Task: estimate the r²SCAN on r²SCAN+rVV10 geometries result for a free-standing (100) film of 8 cation layers cut from tetragonal (P42/nmc) HfO2 (indexed on a 3.6 × 3.6 × 5.2 Å cell, with 1 H2O taken up on each face per 37 Å² cell) (remark: the same calculation in r2SCAN+rVV10 missed its lab check; it may have no barrier to the lower form; rough, as the bare film leaves this phase; only metastable).
Answer: energy change from the bare film (per H2O taken up, negative if favorable) -1.421 eV

Q: What does PBEsol on r²SCAN+rVV10 geometries give for a free-standing (001) film of 6 cation layers cut from polar orthorhombic (Pca21) ZrO2 (polar axis c, with 1 × (Cl⁻ added on the positive face and H⁺ added on the negative face) per 27 Å² cell) (remark: not checked against measurements; rough, as the bare film leaves this phase)?
A: The energy change from the bare film (per pair of charges put on the faces, taking up HCl, negative if favorable) is -1.709 eV.

Task: estimate the one-shot HSE06 on r²SCAN+rVV10 orbitals and geometries result for a freestanding (001)-oriented Hf0.5Zr0.5O2 thin film 4 cation layers thick, cut from the ferroelectric orthorhombic Pca2_1 phase (polar axis c, Hf and Zr in alternate planes, with 1 × (OH⁻ added on the positive face and H⁺ added on the negative face) per 26 Å² cell) (remark: not checked against measurements; rough, as the bare film leaves this phase).
Answer: energy change from the bare film (per pair of charges put on the faces, taking up H2O, negative if favorable) -0.541 eV

Q: What does HSE06 on r²SCAN+rVV10 geometries give for a free-standing wurtzite (P6_3mc) AlN(0001) slab with 4 cation layers (2×2 cell, with 3 × (OH⁻ added on the positive face and H⁺ added on the negative face) per 33 Å² cell) (remark: not checked against measurements; rough, as the bare film leaves this phase)?
A: The energy change from the bare film (per pair of charges put on the faces, taking up H2O, negative if favorable) is -3.130 eV.